| formula | system | method | remark | electron-impact ionization rate coefficient (Maxwellian electrons, kT = 2 eV) [m³/s] | electron-impact ionization rate coefficient (Maxwellian electrons, kT = 3 eV) [m³/s] | electron-impact ionization rate coefficient (Maxwellian electrons, kT = 5 eV) [m³/s] | electron-impact ionization rate coefficient (Maxwellian electrons, kT = 10 eV) [m³/s] |
|---|---|---|---|---|---|---|---|
| gaseous WF6(NHMe2) | name: (dimethylamine)hexafluorotungsten | binary-encounter-Bethe (BEB) theory on Hartree-Fock orbitals with an ωB97M-V threshold | not checked against measurements; Hartree-Fock's electronic state may differ from DFT's | 4.8e-17 | 6.9e-16 | 7.7e-15 | 6.3e-14 |
| gaseous SbI | name: antimony monoiodide | binary-encounter-Bethe (BEB) theory on Hartree-Fock orbitals with an ωB97M-V threshold | not checked against measurements | 1e-15 | 5.9e-15 | 2.8e-14 | 1.1e-13 |
| gaseous AlMe(dmae) | name: (2-dimethylaminoethoxo)(methyl)aluminium | binary-encounter-Bethe (BEB) theory on Hartree-Fock orbitals with an ωB97M-V threshold | not checked against measurements | 1.8e-15 | 7.6e-15 | 3.3e-14 | 1.4e-13 |
| gaseous Ga(SH)3 | name: tris(sulfanyl)gallium | binary-encounter-Bethe (BEB) theory on Hartree-Fock orbitals with an ωB97M-V threshold | not checked against measurements | 4.8e-16 | 3.8e-15 | 2.4e-14 | 1.1e-13 |
| gaseous GeCl3(NMe2) | name: trichloro(dimethylamino)germane | binary-encounter-Bethe (BEB) theory on Hartree-Fock orbitals with an ωB97M-V threshold | not checked against measurements | 3.2e-16 | 2.9e-15 | 2.1e-14 | 1.2e-13 |
| gaseous Si(NMe2)3(OMe) | name: tris(dimethylamino)(methoxy)silane | binary-encounter-Bethe (BEB) theory on Hartree-Fock orbitals with an ωB97M-V threshold | not checked against measurements | 7.7e-16 | 5.5e-15 | 3.5e-14 | 1.9e-13 |
| gaseous PtCl2(CO) | name: carbonyldichloroplatinum | binary-encounter-Bethe (BEB) theory on Hartree-Fock orbitals with an ωB97M-V threshold | not checked against measurements; Hartree-Fock's electronic state may differ from DFT's | 2.3e-16 | 2.2e-15 | 1.6e-14 | 8.6e-14 |
| gaseous InFBr2 | name: dibromofluoroindium | binary-encounter-Bethe (BEB) theory on Hartree-Fock orbitals with an ωB97M-V threshold | not checked against measurements | 2.1e-16 | 2.1e-15 | 1.5e-14 | 7.9e-14 |
| gaseous WSCl3 | name: trichlorosulfidotungsten | binary-encounter-Bethe (BEB) theory on Hartree-Fock orbitals with an ωB97M-V threshold | not checked against measurements; Hartree-Fock's electronic state may differ from DFT's | 3.7e-16 | 3.1e-15 | 2.1e-14 | 1.1e-13 |
| gaseous AlCl | name: aluminium monochloride | binary-encounter-Bethe (BEB) theory on Hartree-Fock orbitals with an ωB97M-V threshold | not checked against measurements | 3.5e-16 | 2.5e-15 | 1.4e-14 | 6e-14 |
| gaseous RuCpH(CO) | name: carbonyl(cyclopentadienyl)hydridoruthenium | binary-encounter-Bethe (BEB) theory on Hartree-Fock orbitals with an ωB97M-V threshold | not checked against measurements; Hartree-Fock's electronic state may differ from DFT's | 8e-16 | 5e-15 | 2.7e-14 | 1.3e-13 |
| gaseous TaHF2 | name: difluorohydridotantalum | binary-encounter-Bethe (BEB) theory on Hartree-Fock orbitals with an ωB97M-V threshold | not checked against measurements; Hartree-Fock's electronic state may differ from DFT's; a ground state's spin is unsure | 2.6e-16 | 1.7e-15 | 9.4e-15 | 4.5e-14 |
| gaseous AlH3(SMe2) | name: (dimethyl sulfide)trihydridoaluminium | binary-encounter-Bethe (BEB) theory on Hartree-Fock orbitals with an ωB97M-V threshold | not checked against measurements | 4.7e-16 | 3.6e-15 | 2.2e-14 | 1.1e-13 |
| gaseous AlCl2(NH2) | name: amidodichloroaluminium | binary-encounter-Bethe (BEB) theory on Hartree-Fock orbitals with an ωB97M-V threshold | not checked against measurements | 1.8e-16 | 1.8e-15 | 1.3e-14 | 7.5e-14 |
| gaseous AlF2Cl | name: chlorodifluoroaluminium | binary-encounter-Bethe (BEB) theory on Hartree-Fock orbitals with an ωB97M-V threshold | not checked against measurements | 4.3e-17 | 5.6e-16 | 5.2e-15 | 3.6e-14 |
| gaseous Cu(O2CH) | name: (formato)copper | binary-encounter-Bethe (BEB) theory on Hartree-Fock orbitals with an ωB97M-V threshold | not checked against measurements; its ionization threshold is unsure; Hartree-Fock's electronic state may differ from DFT's | 1.3e-16 | 1.1e-15 | 7.6e-15 | 4.3e-14 |
| gaseous RuH3 | name: ruthenium trihydride | binary-encounter-Bethe (BEB) theory on Hartree-Fock orbitals with an ωB97M-V threshold | not checked against measurements; Hartree-Fock's electronic state may differ from DFT's | 2.8e-16 | 2.1e-15 | 1.2e-14 | 5.8e-14 |
| gaseous AlMePh | name: methyl(phenyl)aluminium | binary-encounter-Bethe (BEB) theory on Hartree-Fock orbitals with an ωB97M-V threshold | not checked against measurements | 1.3e-15 | 6.9e-15 | 3.4e-14 | 1.5e-13 |
| gaseous [InH3]2 | name: indium trihydride dimer | binary-encounter-Bethe (BEB) theory on Hartree-Fock orbitals with an ωB97M-V threshold | not checked against measurements | 2.5e-16 | 2.2e-15 | 1.5e-14 | 7.4e-14 |
| gaseous ZnH(NiPr2) | name: (diisopropylamido)hydridozinc | binary-encounter-Bethe (BEB) theory on Hartree-Fock orbitals with an ωB97M-V threshold | not checked against measurements | 7.1e-16 | 4.6e-15 | 2.7e-14 | 1.4e-13 |
| gaseous IrHF3 | name: trifluorohydridoiridium | binary-encounter-Bethe (BEB) theory on Hartree-Fock orbitals with an ωB97M-V threshold | not checked against measurements; its ionization threshold is unsure; Hartree-Fock's electronic state may differ from DFT's | 3.3e-17 | 4.2e-16 | 4.3e-15 | 3.3e-14 |
| gaseous Ir(MeCp)(C2H4) | name: (ethylene)(methylcyclopentadienyl)iridium | binary-encounter-Bethe (BEB) theory on Hartree-Fock orbitals with an ωB97M-V threshold | not checked against measurements; Hartree-Fock's electronic state may differ from DFT's | 1.4e-15 | 8e-15 | 4.1e-14 | 1.9e-13 |
| gaseous CCl2I | name: dichloroiodomethyl radical | binary-encounter-Bethe (BEB) theory on Hartree-Fock orbitals with an ωB97M-V threshold | not checked against measurements | 4.8e-16 | 3.4e-15 | 2e-14 | 9.7e-14 |
| gaseous MoF3Cl | name: chlorotrifluoromolybdenum | binary-encounter-Bethe (BEB) theory on Hartree-Fock orbitals with an ωB97M-V threshold | not checked against measurements; Hartree-Fock's electronic state may differ from DFT's | 1.3e-16 | 1.1e-15 | 7.9e-15 | 4.9e-14 |
| gaseous SO2H2 | name: dihydridodioxosulfur | binary-encounter-Bethe (BEB) theory on Hartree-Fock orbitals with an ωB97M-V threshold | not checked against measurements | 3.9e-17 | 4.8e-16 | 4.4e-15 | 2.9e-14 |
| gaseous PbOF2 | name: difluorooxolead | binary-encounter-Bethe (BEB) theory on Hartree-Fock orbitals with an ωB97M-V threshold | not checked against measurements; too low, as an outer core shell is left out | 5.4e-17 | 5.9e-16 | 5e-15 | 3.3e-14 |
| gaseous Ir(acac)(cod) | name: (acetylacetonato)(1,5-cyclooctadiene)iridium | binary-encounter-Bethe (BEB) theory on Hartree-Fock orbitals with an ωB97M-V threshold | not checked against measurements; Hartree-Fock's electronic state may differ from DFT's | 1.6e-15 | 9.8e-15 | 5.6e-14 | 2.7e-13 |
| gaseous CFCl2Br | name: bromodichlorofluoromethane | binary-encounter-Bethe (BEB) theory on Hartree-Fock orbitals with an ωB97M-V threshold | not checked against measurements | 1.7e-16 | 1.7e-15 | 1.3e-14 | 7.5e-14 |
| gaseous W(NH2)3 | name: triamidotungsten | binary-encounter-Bethe (BEB) theory on Hartree-Fock orbitals with an ωB97M-V threshold | not checked against measurements; Hartree-Fock's electronic state may differ from DFT's | 7.5e-16 | 4.6e-15 | 2.4e-14 | 1.1e-13 |
| gaseous Se2 | name: diselenium | binary-encounter-Bethe (BEB) theory on Hartree-Fock orbitals with an ωB97M-V threshold | not checked against measurements | 5.5e-16 | 3.6e-15 | 1.9e-14 | 7.9e-14 |
| gaseous ZrH2Cl2 | name: dichlorodihydridozirconium | binary-encounter-Bethe (BEB) theory on Hartree-Fock orbitals with an ωB97M-V threshold | not checked against measurements; Hartree-Fock's electronic state may differ from DFT's | 1.7e-16 | 1.8e-15 | 1.4e-14 | 7.7e-14 |
| gaseous BH3(OMe2) | name: (dimethyl ether)trihydridoboron | binary-encounter-Bethe (BEB) theory on Hartree-Fock orbitals with an ωB97M-V threshold | not checked against measurements | 1.7e-16 | 1.6e-15 | 1.1e-14 | 6.4e-14 |